B$_3$Ga$_2$InN$_6$ (#156)
functional: DFT (r2SCAN)
m$_e$*: 0.51 m0

Pb4SnS5 (Immm), +6.75% shear strain between [100] and [001]
functional: DFT (r2SCAN)
energy relative to the unstrained structure: 23.06 meV per atom
shear stress: 4.186 GPa

As$_2$BiO$_{10}$Sb (#2), (100) plane strained biaxially by +1%
functional: MACE-MPA-0 (machine-learned potential)
atomic volume: 14.9 Å3/atom

BrCCuSr$_2$ (#123)
functional: PET-OMAD-S (machine-learned potential)
atomic volume: 22.2 Å3/atom

GeO$_6$Zr$_2$ (#21), fixed GeTi$_2$O$_6$ cell
functional: DFT-PBE
m$_e$*: 0.64 m0

SSb$_2$Te$_2$, nanosheet
functional: PW91
ionization potential: 5.27 eV

NaBaCeAsO6 (F-43m), -1.5% biaxial strain in the (001) plane
functional: DFT-PBEsol
energy relative to the unstrained structure: 6.875 meV per atom
direction-averaged in-plane stress σ$_{ip}$ (positive for tension): -5.294 GPa

Heusler GeNi$_2$Zn
functional: DFT-PBEsol
elastic stiffness constant C$_{44}$: 83.51 GPa
Voigt-Reuss-Hill Poisson ratio ν$_{VRH}$: 0.393